First-principles data

Compound	Symmetry	System	Theory	Result	observed
CsCl-type AuLi	No. 221	-	PBE+SOC	average DOS within approximately ±0.2 eV of the Fermi level 0.231 states/eV per atom; mean magnitude of the group velocity on the Fermi surface 11.06 10⁵ m/s	-
FePt₃	No. 65	under biaxial strain of +1.5% in the (001) plane	PBE	average DOS within approximately ±0.2 eV of the Fermi level 0.962 states/eV per atom; degree of spin polarisation around EF -32.83 %; maximum atom-resolved spin moment 3.270 Bohr magnetons	unstrained FePt3 (Pm-3m): ordered moment 3.3 μB (for Fe)